Simulation summary

Calculations on a Si atom (bonded to 2 H and 2 Cl, and to O of the surface) of intact adsorbed SiH2Cl2 on (0001)-oriented wurtzite-phase ZnO, surface-hydroxylated to 5.6 bridging OH groups/nm² (coverage 0.92 per nm²) with HSE06 ΔSCF on r²SCAN+rVV10 geometries (remark: not checked against measurements; the slab has an unscreened polarization field; at best metastable, as a reacted form is lower; a bond of the surface opens) yield a ΔBE(Si 2p3/2) vs. Si bonded to 2 H and 2 Cl in SiH$_2$Cl$_2$(g) of -3.48 eV.
Calculations on In on Ga's site next to Mn on Ga's site in wurtzite GaN (P63mc) (charge 0, spin 2, about Cs symmetry, nucleus: N with 3 Ga at 1.94 Å and 1 Mn at 2.03 Å, 2.03 Å from the atom with the most spin) with r²SCAN on HSE06 geometries yield a C$_Q$(¹⁴N) of -1.17 MHz and a Voronoi spin population of the atom of 0.080 electrons.
Calculations on a single cobalt atom on the (0001) face of magnesium with transition-state theory on r²SCAN+rVV10 (remark: this method missed its lab check on barriers; the search for paths was incomplete; only a scale, as the barrier is under 3 kT) yield an adatom hop rate per path along the easy diffusion direction at 25 °C of 2.9e+11 s⁻¹, an adatom hop rate per path along the easy diffusion direction at 100 °C of 4.4e+11 s⁻¹, an adatom hop rate per path along the easy diffusion direction at 250 °C of 7.1e+11 s⁻¹ and an adatom hop rate per path along the easy diffusion direction at 400 °C of 9.2e+11 s⁻¹.
With r²SCAN+rVV10, we obtain for a surface Hf atom (bonded to 7 O, and to N of the adsorbate; 1.3 Å below the adsorbate-free surface's top heavy atom) beside intact adsorbed N2H4 on hydroxylated (001) face of monoclinic-phase HfO$_2$ bearing 7.6 bridging OH groups per square nanometer (coverage 0.95 per nm²) a shortest Hf–O bond length of 2.04 Å, a longest Hf–O bond length of 2.36 Å and an interatomic distance of the Hf-N bond (substrate to adsorbate) of 2.45 Å.
With spin-polarized r²SCAN+rVV10 on geometries relaxed without spin, we obtain for an orthorhombic (Pca2_1) Hf$_{0.5}$Zr$_{0.5}$O$_2$(001) ferroelectric capacitor with Ti-terminated TiC(111) electrodes at zero bias (8 cation planes thick, ordered alloy, rock-salt TiC strained to fit the film, abrupt single-domain model, polarization counted from cubic fluorite) (remark: the same calculation in HSE06 missed its lab check; the film became distorted at an interface) an electron barrier height for polarization directed away from the interface of 0.81 eV and an electron barrier Φ$_e$ at the interface with positive bound polarization charge of 0.36 eV.
Calculations on an In atom (with a share of the trapped electrons; neighbours O at 2.15, 2.25 and 2.48 Å; nearest metal Zn at 2.71 Å; 2.31 Å from the defect) at an O vacancy holding one H (charge -1; as H on metal; the missing O was bonded to 2 In and 2 Zn; nearest metals Zn at 1.8 Å, Zn at 2.0 Å, In at 2.3 Å, In at 2.7 Å and Zn at 3.4 Å) in amorphous In-Zn oxide (In:Zn = 1:5) with HSE06 ΔSCF on r²SCAN geometries (remark: not checked against measurements; a learned potential made the glass; it may ionize in a larger cell; metals trap two of the electrons, and in HSE06 such forms are almost never as stable as charge +1; without the cell's charged background, about 0.2 eV higher per unit of positive charge) yield a core-electron binding energy shift ΔCEBE of In 3d from the In mean in the defect-free film of -0.84 eV.
With DD-r²SCAN, we obtain for antisite aluminum on the arsenic sublattice (Al$_\text{As}$) in AlAs (net spin 0 μB at charge +4 and 1 μB at charge +3) (remark: one charge is never the lowest (negative U); such values missed their lab check) a reorganization energy in charge state +4, from the optimized geometry of charge state +3 of 0.50 eV, a Huang–Rhys factor for lattice relaxation after the charge-state change +3 → +4, evaluated in charge state +4 of 24, an energy of the effective phonon mode at charge +4, 1D configuration coordinate for the +4/+3 transition of 20 meV, a reorganization energy in charge state +3, from the optimized geometry of charge state +4 of 0.47 eV, a Huang–Rhys factor for lattice relaxation after the charge-state change +4 → +3, evaluated in charge state +3 of 25 and an energy of the effective phonon mode at charge +3, 1D configuration coordinate for the +4/+3 transition of 18 meV.
Calculations on a Si atom (bonded to 1 H at 1.53 Å, 1 O at 1.64 Å and 2 Si at 2.35 to 2.38 Å; 2.2 Å from the defect's centre; 1.0 Å into the Si from the interface) at a regular Si-Si bond with added F (charge 0; spin moment 1 μB; 0.9 Å into the Si from the interface) in a stack of Si$_4$O$_5$N$_2$/Si(001) interface with r²SCAN ΔSCF on HSE06 geometries (remark: atoms' shifts narrowly missed their lab check; one small model of the interface; the mean of any spin-split line; a bond of the stack has broken; the frozen core made Si's shifts 12% too large in test molecules) yield a defect-induced shift in the Si 2p binding energy of the same atom of -0.18 eV.